DFT results

We ran DFT (r2SCAN) on MnRhNiZn (space group Pmmm) and found that its total magnetic moment per atom is 1.14 μ_B/atom.
When Co3InSc2 (space group P6_3/mmc, #194) is calculated with DFT (r2SCAN), the total magnetic moment per atom is 0.65 μ_B/atom.
We ran MS0 on 1T-Te2V (biaxially strained by -1.5% in the (0001) plane) and found that its total magnetic moment per atom is 0.46 μ_B/atom.
When Mn3Ga5 (space group Pmmm) is calculated with DFT (PBEsol), the total magnetic moment per atom is 0.94 μ_B/atom.